Calculated properties

rhombohedral Tl4CsCl5 in R-3m by r2SCAN -> calculated density 5.39 g/cc, formation energy ΔEcp relative to the most competing phases 29 meV per atom, cohesive energy 2.91 eV/atom